Zr-Pd-Zn compound Zr₄PdZn [Cmmm]; DFT (r2SCAN); volume: 20.3 Å³/atom
hafnium zirconium sulfide (Hf₂ZrS₆) [Cm], uniaxial [100] strain of +1%; DFT (r2SCAN); lowest optical phonon at the zone centre (negative if imaginary): 60.62 cm⁻¹; mean electronic relative permittivity: 8.663; long-wavelength refractive index (mean over directions): 2.943